| Formula | Space group | Functional | Formation enthalpy [eV/atom] |
|---|---|---|---|
| HfNb7C6Si2 | P3m1 | r2SCAN+SOC | -0.70 |